Computed values

With r2SCAN, we obtain for HfAu3 in I4/mmm, #139 a magnetic moment per atom of 0.00 μ_B/atom. With r2SCAN, we obtain for Zr2NiSi4SbTe in Cmmm, #65 a magnetic moment per atom of 0.00 μ_B/atom. Calculations on CdGeN2 in I-42d, #122 with r2SCAN yield a magnetic moment per atom of 0.00 μ_B/atom. Calculations on ZnAl3SnP5 in P1, #1 with r2SCAN yield a magnetic moment per atom of 0.00 μ_B/atom. Calculations on Rb5Ti8O18 in Pm with r2SCAN (remark: the magnetic order is undecided) yield a magnetic moment per atom of 0.01 μ_B/atom. With r2SCAN, we obtain for LiScZr11O23 in P1, #1 a magnetic moment per atom of 0.00 μ_B/atom. Calculations on SrNbO3 in Cmcm, #63 with r2SCAN yield a magnetic moment per atom of 0.00 μ_B/atom. With r2SCAN, we obtain for Au2HfAl in Fm-3m, #225 a magnetic moment per atom of 0.00 μ_B/atom. With r2SCAN, we obtain for Pd3AuZn3In in R3m, #160 a magnetic moment per atom of 0.00 μ_B/atom. Calculations on KRu2Sb2 in I4/mmm, #139 with r²SCAN+rVV10 yield a magnetic moment per atom of 0.00 μ_B/atom. With r²SCAN+rVV10, we obtain for InAl4Sb4As in R3m, #160 a magnetic moment per atom of 0.00 μ_B/atom. With r²SCAN+rVV10, we obtain for Al2Te2Se in C2221, #20 a magnetic moment per atom of 0.00 μ_B/atom.